Computed values

monoclinic Ga2O3, Fe(Ga)-Li(Ga) associate, charge +1, spin 3, on the Ga site with 4 O at a mean 1.84 Å and the Ga site with 6 O at a mean 2.00 Å, about C1 symmetry by r2SCAN on HSE06 geometries -> total spin population on the Fe atoms 3.37 electrons, total spin population on the Ga atoms -0.01 electrons, total spin population on the Li atoms 0.00 electrons, total spin population on the O atoms 2.65 electrons